MACE-MPA-0 (machine-learned potential) gives rhombohedral In4Ga3As4Sb3 [R3m, No. 160] (+2% biaxial strain in (0001), no Poisson relaxation) a strain-induced change in total energy of 8.311 meV per atom and a mean in-plane stress (negative in compression) of 2.146 GPa.
MVS gives Ca2HFBr2 [P-4m2] a conduction-band effective mass of 0.73 m₀.
vdW-DF-cx predicts that Sr4PBiSe [I4mm] has a calculated energy gap of 0.28 eV.
r²SCAN predicts that tetragonal LuSr2O3F [P4/nmm, No. 129] has a m_h* (harmonic average over directions) of 1.469 m₀.